{"compound": "4H-SiC", "system": "O(C)-Mg(Si) complex, 4H polytype, charge -1, spin 1/2, on the hexagonal site of C and the quasi-cubic site of Si, about Cs symmetry, nucleus: C with 4 Si at 1.88 to 1.90 Å, 3.57 Å from the atom with the most spin", "method": "DD-PBE0 on HSE06 geometries", "isotropic ¹³C hyperfine coupling constant [MHz]": 15.7, "dipolar ¹³C hyperfine coupling constant T (A∥ = a_iso + 2T) [MHz]": 0.25, "spin-up minus spin-down electron count in the atom's Voronoi cell [electrons]": 0.003}
{"compound": "C", "space_group": "#227", "system": "Mn on a lattice site, charge +1, spin 1, about C3v symmetry, nucleus: C with 4 C at 1.54 Å, 3.56 Å from the atom with the most spin, mean of 6 alike", "method": "DD-PBE0 on HSE06 geometries", "isotropic ¹³C hyperfine coupling constant [MHz]": 0.22, "dipolar ¹³C hyperfine coupling constant T (A∥ = a_iso + 2T) [MHz]": 0.50, "spin-up minus spin-down electron count in the atom's Voronoi cell [electrons]": 0.000}